Simulation summary

Formula  Method  Result
orthorhombic GeSe(100)/orthorhombic CuSbS2(001) stack, lattice match 2  r2SCAN+rVV10 with HSE06 band edges  barrier height for holes going from the film to the substrate 0.593 eV; barrier height for electrons going from the substrate to the film 0.285 eV
hexagonal Mg(0001)/L12 ThRh3(111)  r2SCAN+rVV10  work per unit area to separate the interface into two free surfaces 2.67 J m⁻²; minimum atom–atom distance between film and substrate 2.57 Å; work function difference (film minus the substrate) -0.0322 eV